Computed values

Within G0W0@ωB97X-D3(BJ)//ωB97X-D3(BJ), gaseous SiH3(nBu) (name: butylsilane) (remark: not checked against measurements) is found to have a binding energy of occupied level 12 counted down from the HOMO, degenerate levels counted once of 20.9 eV, a binding energy of occupied level 13 counted down from the HOMO, degenerate levels counted once of 23.4 eV and a binding energy of occupied level 14 counted down from the HOMO, degenerate levels counted once of 25.3 eV.